Calculated properties

At the r2SCAN molecular dynamics level, a primary knock-on nitrogen atom in trisilicon tetranitride (β-Si₃N₄, site off the C_3 axes, CN = 3 (Si), 182-atom cell, T = 0 K, E_PKA = 29.7 eV, initial velocity ∥ [-0.5 1 -0.5 -0.02], 62° from a PKA→neighbor bond, impact parameter b = 0.0 Å to N at 4.8 Å along the path, one MD run) shows an instantaneous KE of the primary recoil (t = 293.65 fs) of 0.05 eV.

According to r2SCAN molecular dynamics, a recoiling Si atom in Si [Fd-3m] (bonded to 4 Si, 144-atom cell at 0 K, kicked along [-0.6 1 -0.49], 18° from pointing at a bonded neighbour, on a line that passes 0.7 Å from the Si atom 2.2 Å ahead, one trajectory after a recoil of 14.3 eV) has an instantaneous KE of the primary recoil (t = 3.43 fs) of 13.29 eV, an instantaneous KE of the primary recoil (t = 5.82 fs) of 11.04 eV, an instantaneous KE of the primary recoil (t = 8.52 fs) of 7.18 eV, an instantaneous KE of the primary recoil (t = 12.06 fs) of 3.07 eV, an instantaneous KE of the primary recoil (t = 17.61 fs) of 1.92 eV and an instantaneous KE of the primary recoil (t = 25.41 fs) of 1.30 eV.